Calculated properties

r²SCAN gives LuNaP2S6 in No. 2 a mh* (39° from c*) of 1.3 m_e, a hole eff. mass (42° from a) of 1.9 m_e and an effective mass of holes at 23° to the ac-plane normal of 6.9 m_e. r2SCAN+rVV10 predicts that C4H6Ag2Mo4N6O13 in No. 2 has a hole effective mass along [101] of 1.9 m_e. r2SCAN+rVV10 predicts that GeLi2PbTe4 in No. 8 has a hole eff. mass (4° from a) of 1.1 m_e and a hole mass transverse to that direction of 0.41 m_e. r2SCAN+rVV10 gives Tl2BaSnSe4 in I-42m an effective hole mass parallel to the ab plane of 0.32 m_e and a hole effective mass along [001] of 0.88 m_e. r²SCAN gives K4MgW3O12 in P-1 a mh* at 13° from [10−1] of 35 m_e and a hole effective mass at 20° from the b axis of 36 m_e. r2SCAN+rVV10 predicts that AgRb3S2 in No. 72 has a hole effective mass along [001] of 1.9 m_e and a hole eff. mass (a direction) of 13 m_e. r²SCAN predicts that HoCrO4F in C2/m has a mh* (5° from c) of 3.3 m_e and a mh* (5° from a*) of 12 m_e. r2SCAN+U predicts that F2Li3MnO2 in No. 65 has a hole effective mass along [001] of 3.5 m_e, a b-axis hole mass mh,b of 7.1 m_e and a hole eff. mass (a direction) of 14 m_e. r²SCAN predicts that CaCu2O4Sr in No. 38 has a hole eff. mass (a direction) of 0.32 m_e and a hole effective mass along [001] of 4.8 m_e. r2SCAN+U predicts that O8V3Zn in No. 11 has a b-axis hole mass mh,b of 2.8 m_e. r²SCAN gives CaF6K2Mg in No. 123 an effective hole mass parallel to the ab plane of 46 m_e and a hole effective mass along [001] of 3.7 m_e. r2SCAN+rVV10 predicts that Cl5MgRbZn in No. 15 has a mh* (19° from c*) of 2.4 m_e, a b-axis hole mass mh,b of 7.3 m_e and a hole eff. mass (19° from a) of 9.5 m_e. r2SCAN+rVV10 gives Fr2Mg2Po3 in No. 12 a b-axis hole mass mh,b of 0.45 m_e, a mh* at 18° from [101] of 5.0 m_e and a mh* at 12° from [10−1] of 8.3 m_e. r2SCAN+U predicts that CaMg6MnO8 in P4/mmm has an effective hole mass parallel to the ab plane of 6.7 m_e and a hole effective mass along [001] of 0.90 m_e. r2SCAN+rVV10 gives AlLaTe2 in No. 6 a b-axis hole mass mh,b of 0.092 m_e, a mh* (4° from a*) of 0.33 m_e and a mh* (4° from c) of 0.92 m_e. r2SCAN+U+rVV10 gives BrCl6MoRb2 in No. 1 a mh* (14° from a*) of 4.5 m_e, a mh* at 12° from [01−1] of 7.8 m_e and a mh* at 23° from [1−1−1] of 21 m_e. r²SCAN gives NaO4RbSe in No. 173 an effective hole mass parallel to the ab plane of 27 m_e and a hole effective mass along [001] of 5.5 m_e. r2SCAN+rVV10 predicts that NpRb3Te6U2 in No. 12 has a hole eff. mass (a direction) of 2.5 m_e and a b-axis hole mass mh,b of 4.5 m_e. r2SCAN+rVV10 predicts that O5PdTc in No. 1 has a hole effective mass at 2° from the b axis of 1.2 m_e, a mh* (2° from c*) of 9.2 m_e and a mh* (19° from a*) of 15 m_e. r2SCAN+U+rVV10 predicts that RbCrSn2Cl8 in P-1 has a mh* (6° from c) of 1.4 m_e and a hole eff. mass (4° from a) of 2.2 m_e. r²SCAN gives O4Sn2Ti in No. 135 an effective hole mass parallel to the ab plane of 1.0 m_e and a hole effective mass along [001] of 1.5 m_e. r2SCAN+U predicts that Al2F9V in No. 164 has an effective hole mass parallel to the ab plane of 9.9 m_e. r2SCAN+U predicts that ScIn2CrO6 in R3 has an effective hole mass parallel to the ab plane of 4.5 m_e and a hole effective mass along [001] of 4.1 m_e. r2SCAN+rVV10 predicts that C10H9NO5S in P-1 has a hole effective mass at 2° from the b axis of 9.0 m_e and a mh* at 12° from [10−1] of 46 m_e. r²SCAN gives AmO12Rb2Te3 in No. 166 an effective hole mass parallel to the ab plane of 11 m_e and a hole effective mass along [001] of 6.4 m_e. r2SCAN+U predicts that AsCFeLiO7 in No. 1 has a b-axis hole mass mh,b of 13 m_e and a hole eff. mass (5° from a) of 30 m_e. r2SCAN+rVV10 gives H6O6PtRb2 in No. 147 an effective hole mass parallel to the ab plane of 27 m_e and a hole effective mass along [001] of 1.9 m_e. r2SCAN+U predicts that Cs2F6MnRb in No. 87 has an effective hole mass parallel to the ab plane of 31 m_e and a hole effective mass along [001] of 1.6 m_e. r²SCAN gives KO12P4Sm in No. 15 a mh* (2° from c) of 2.6 m_e and a mh* (2° from a*) of 45 m_e. r2SCAN+U+rVV10 gives Tl2MnCl5 in Cm a mh* (16° from c*) of 1.4 m_e, a b-axis hole mass mh,b of 3.2 m_e and a hole eff. mass (16° from a) of 6.4 m_e. r2SCAN+rVV10 gives BaS6 in Pbca a b-axis hole mass mh,b of 2.5 m_e, a hole effective mass along [001] of 3.2 m_e and a hole eff. mass (a direction) of 3.9 m_e. r2SCAN+rVV10 gives Er2LaTe6Tl3 in No. 12 a mh* (2° from c*) of 0.18 m_e and a hole mass transverse to that direction of 0.30 m_e.